1. Ga$_{4}$SeTe$_{5}$ (Cm): r2SCAN+D3(BJ) (remark: doubtful: the cell and its end members may not have kept one structure) energy of mixing from Ga2Se3 and Ga2Te3 in the C2/m structure 17.09 meV/atom
2. Ga$_{2}$SeTe$_{2}$ (Cm): HSE06+D3(BJ) (remark: doubtful: it includes the strain energy of another functional's geometry) energy of mixing from Ga2Se3 and Ga2Te3 in the C2/m structure 25.11 meV/atom